DFT results

Calculations on the reaction Ir(CH2CHCHCH2)(Cp)* → Ir(cyclo[CCHCHCHCH])(CH2CHCHCH2)* + H* on Ir(111) precovered with 1.9 (Cp) per nm² (1.61 nm² cell) with harmonic transition-state theory on optB88-vdW//rev-vdW-DF2 (remark: the same calculation in rev-vdW-DF2 missed its lab check on clean surfaces' barriers; the layer has a lower arrangement that the search missed; any barrier to entering the layer is left out; may be too fast, as any rise to the separated fragments isn't counted) yield a log10 of the reactive sticking coefficient at 300 °C, neglecting site blocking by the layer of 0.0.
With harmonic transition-state theory on optB88-vdW//rev-vdW-DF2, we obtain for the reaction MoO2(acac)2* → MoO2(acac)* + acac* on Mo(321) precovered with 5.4 CH3 per nm² (1.67 nm² cell, acac: acetylacetonate) (remark: the same calculation in rev-vdW-DF2 missed its lab check on clean surfaces' barriers; the barrier may be far too high, as the path may not begin at the reactant's lowest pose; the layer rearranges into a higher form than its reference, and a lower one may exist; the search may have missed a lower arrangement of the layer; DFT didn't follow the whole path; may be too fast, as any rise to the separated fragments isn't counted) a log10 of the reactive sticking coefficient at 300 °C, neglecting site blocking by the layer of 0.0.
With harmonic transition-state theory on optB88-vdW//rev-vdW-DF2, we obtain for the reaction Ru(CH2CHCHCH2)(PhEt)* → Ru(PhEt)* + CH2CHCHCH2* on Ru(0001) precovered with 5.0 O per nm² (1.59 nm² cell, PhEt: ethylbenzene) (remark: the same calculation in rev-vdW-DF2 missed its lab check on clean surfaces' barriers; the barrier may be far too high, as the path may not begin at the reactant's lowest pose; DFT didn't follow the whole path; may be too fast, as any rise to the separated fragments isn't counted) a log10 of the reactive sticking coefficient at 300 °C, neglecting site blocking by the layer of 0.0.
With harmonic transition-state theory on r2SCAN+rVV10//rev-vdW-DF2, we obtain for the reaction HCOOH* → COOH* + H* on Rh(211) precovered with 1.7 hfac per nm² (1.78 nm² cell, hfac: hexafluoroacetylacetonate) (remark: the same calculation in rev-vdW-DF2 missed its lab check on clean surfaces' barriers; the layer has a lower arrangement that the search missed; the search may have missed a lower arrangement of the layer; any barrier to entering the layer is left out; the saddle is mainly another motion than the bond's breaking; the slab's lower magnetic state isn't used) a log10 of the reactive sticking coefficient at 300 °C, neglecting site blocking by the layer of 0.0.